Within r2SCAN+rVV10, O/RuAl(110) with 4.0 O atoms nm⁻² adsorbed on the originally clean surface (cell area 1.00 nm²) (remark: from a provisional projection; r2SCAN+rVV10's magnetism here may be an artefact; this coverage is unstable against its neighbours, or a lower structure was missed) is found to have a mean O-Ru ICOHP (added O bonded to 2 Al and 2 Ru) of -1.11 eV, a mean O-Ru bond order ICOBI (added O bonded to 2 Al and 2 Ru) of 0.20, a mean O-Al ICOHP (added O bonded to 2 Al and 2 Ru) of -6.08 eV and a mean O-Al bond order ICOBI (added O bonded to 2 Al and 2 Ru) of 0.60.